| formula | space group | system | functional | remark | closest Sc···Sc contact [Å] | shortest Sc–Si distance [Å] | closest Si···Si contact [Å] |
|---|---|---|---|---|---|---|---|
| ScSi | Cmcm | antisite disorder, long-range order parameter 0.75, where 1 is ordered and 0 random | PBEsol | the lattice partly rebuilt itself on relaxing; a cell changed shape, which a film might not allow; not fully relaxed | 2.76 | 2.46 | 2.26 |